DFT results

| formula | symmetry | system | functional | result |
|---|---|---|---|---|
| Ba2SiTe4 | P21/m | - | Boltzmann equation in r2SCAN+rVV10 | mean fractional phonon linewidth at T = 300 K from r²SCAN Boltzmann transport calculations 11.00 % |
| La4Te7 | P-4b2 | temperature: 300 | Boltzmann equation in r2SCAN+rVV10 | mean fractional phonon linewidth at T = 300 K from r²SCAN Boltzmann transport calculations 0.98 %; off-diagonal share of the lattice thermal conductivity at 300 K from r2SCAN Boltzmann transport 10.35 % |
| Na3SiTe3 | P21/c | - | Boltzmann equation in r2SCAN | mean fractional phonon linewidth at T = 300 K from r²SCAN Boltzmann transport calculations 13.00 % |
| In2Se3Zr | P21/m | - | Boltzmann equation in r2SCAN+rVV10 | mean fractional phonon linewidth at T = 300 K from r²SCAN Boltzmann transport calculations 9.62 % |
| Cs2Mo3O10 | C2/c | - | Boltzmann equation in r2SCAN | mean fractional phonon linewidth at T = 300 K from r²SCAN Boltzmann transport calculations 24.64 % |
| HfN3Sc2 | Immm | temperature: 300 | Boltzmann equation in r2SCAN | mean fractional phonon linewidth at T = 300 K from r²SCAN Boltzmann transport calculations 0.64 %; off-diagonal share of the lattice thermal conductivity at 300 K from r2SCAN Boltzmann transport 0.70 % |
| Hg2CdSe3 | Cc | - | Boltzmann equation in r2SCAN | mean fractional phonon linewidth at T = 300 K from r²SCAN Boltzmann transport calculations 7.51 % |
| Se4Sn3Sr | Pm | - | Boltzmann equation in r2SCAN | mean fractional phonon linewidth at T = 300 K from r²SCAN Boltzmann transport calculations 16.00 % |
| lithium scandium bromide (Li3ScBr6) | C2 | - | Boltzmann equation in r2SCAN | mean fractional phonon linewidth at T = 300 K from r²SCAN Boltzmann transport calculations 23.00 % |
| lithium bichromate (Li2Cr2O7) | C2/c | - | Boltzmann equation in r2SCAN | mean fractional phonon linewidth at T = 300 K from r²SCAN Boltzmann transport calculations 9.98 % |
| MgNa2Te2 | Ibam | - | Boltzmann equation in r2SCAN+rVV10 | mean fractional phonon linewidth at T = 300 K from r²SCAN Boltzmann transport calculations 12.05 % |
| lanarkite-type lead oxymolybdate | - | - | Boltzmann equation in r2SCAN | mean fractional phonon linewidth at T = 300 K from r²SCAN Boltzmann transport calculations 20.67 % |